A neutral missing C atom in Ca2Si3C [R32, #155] (24 atoms per supercell) was studied in DFT (LDA), where its electronic density of states near the Fermi level (within about 0.4 eV) equals 0.302 states/eV per atom.
The (010) face of Ta2O5 [Cmmm, #65] (6.6 Å slab) was studied in DFT (PBE), where its electron affinity χ equals 3.7 eV. As measured, Ta2O5 (phase not stated) has an electron affinity of 3.2 eV.
A neutral missing Hf atom (next to 6 Se) in Hf2Se3Te [P2_1/m, #11] (24-atom supercell, referenced to the pure elements) was studied in SevenNet-0+D3(BJ) (machine-learned potential), where its formation enthalpy equals 5.6 eV.
Within PET-OMAD-S (machine-learned potential), HfWCN [P3m1, #156] is found to have a bulk modulus K of 286 GPa.